formula, case, theory, ΔE_mix vs. isostructural 2D NbWSe4 and 2D NbWTe4 [meV atom⁻¹]
NbWTe3Se, isolated sheet, PBEsol, 12.39